formula  case  functional  remark  result
interstitial H near the interface of Si3N4 on the polar faces of GaN  4.9 Å into the GaN from interface 2, the N face, (000-1), of GaN against Si3N4, bonded to 1 N at charge +1, bonded to 3 Ga at charge -1  TASK  one site in one model; a metastable level in HSE06; the same calculation in HSE06 missed its lab check  transition level above valence band of GaN (0/-1) 1.46 eV
Ge on Ga's site near the interface of SiO2 on the polar faces of GaN  3.2 Å into the GaN from interface 1, the Ga face, (0001), of GaN against SiO2  r2SCAN meta-GGA  one site in one model; the same calculation in HSE06 missed its lab check  transition level above valence band of GaN (+1/0) 2.24 eV
missing aluminum atom near the interface of Al0.25Ga0.75N coherently grown on GaN(0001)  d = 1.0 Å into Al0.25Ga0.75N from interface 2, (000-1) N-face of GaN abutting Al0.25Ga0.75N, NN: 4 N  r2SCAN meta-GGA  one site in one model; the defect moves or rebonds away from this site; the same calculation in HSE06 missed its lab check  transition level above valence band of GaN (+3/0) 0.11 eV
nitrogen-vacancy–oxygen complex near the interface of HfO2-capped GaN(0001)  1.5 Å into the GaN from its (0001) gallium-face interface with HfO2 (interface 1)  HSE06 hybrid DFT  one site in one model; a metastable level; its depth differs with its charge; this method missed its lab check  transition level above valence band of GaN (0/-1) 2.84 eV
missing nitrogen atom near the interface of Al0.5Ga0.5N coherently grown on GaN(0001)  6.1-Å depth in GaN relative to interface 2, (000-1) (N-polar) GaN face adjoining Al0.5Ga0.5N, bonded to 4 Ga atoms  r2SCAN meta-GGA  one site in one model; one charge is only metastable; the same calculation in HSE06 missed its lab check  transition level above valence band of GaN (+3/+2) -0.07 eV; transition level above valence band of GaN (+3/+1) -0.09 eV; transition level above valence band of GaN (+2/+1) -0.11 eV; transition level above valence band of GaN (+1/0) 2.43 eV; transition level above valence band of GaN (0/-1) 2.58 eV